Calculated properties

* gallium(III) nitride (GaN), Zn-S pair (Zn_Ga–S_N), charge 0, Cs symmetry, local vibrational mode: the highest of 3, mainly a stretch of Ga-S, in a phonon gap: DFT-r2SCAN (remark: its lab check passed, but had no case like this) ω_harm 415 cm⁻¹, ω_harm (³²S → ³⁴S at the defect S atom) 406 cm⁻¹